Simulation summary

formula & system & theory & remark & Δ‡G at 25 °C (greatest increase from the reactants or any preceding local minimum) [kJ mol⁻¹] & base-10 logarithm of the per-bond Eyring rate in s⁻¹ at 25 °C and an etchant concentration of 1 mol L⁻¹ \\
\hline
the aqueous cleavage of the Si-N bond of Si(OH)3-N(SiH3)2 (a cluster model of silicon nitride) by NH2O⁻ & 3 further explicit waters, etchant at 1 mol/L, associative path & ωB97M-V/C-PCM//B3LYP-D4 & this method missed its lab check; ωB97M-V's Si-N barriers are far below those from measured etch rates & 74.7 & -0.3 \\